Simulation summary

formula & symmetry & system & method & WF [eV] \\
\hline
CoNi2B & Pnma & (201) facet & DFT-r2SCAN & 4.9 \\
LiV6Cu7 & C2/m & (001) surface & DFT-r2SCAN & 3.2 \\
La6RuGa2 & P-62m & (10-10) surface & DFT-r2SCAN & 2.4 \\
anti-NiAs-type RhB & - & (11-23) facet & r2SCAN+rVV10 & 5.0 \\